crystal & symmetry & case & lab value & functional & result \\
\hline
alpha-HgI2 & P42/nmc & +1.2% biaxial strain in the (001) plane & unstrained HgI2 (red, tetragonal (C13), P42/nmc): a = 4.357 Å; unstrained HgI2 (α, tetragonal, red, P42/nmc): density = 6.36 g/cm³ (293 K) & PBE+D3(BJ) & a 4.464 Å; lattice constant c 12.13 Å; calculated density 6.243 g/cm^3; average nearest-neighbor distance ⟨d$_{NN}$⟩ 2.839 Å; shortest I–neighbor distance in the first coordination shell 2.839 Å; maximum first-shell I–neighbour separation r$_{max}$ 2.839 Å \\
In2Ga2SeTe3 & Pmm2 & at 4.5 GPa & - & PBE & density of states within about 0.2 eV of the Fermi energy 0.385 states/eV per atom \\